First-principles data

ordered Mg0.25Zn0.75S [P-43m, #215] by HSE06 (remark: doubtful: it includes the strain energy of another functional's geometry) → formation energy referenced to the F-43m phases of ZnS and MgS 7.249 meV/atom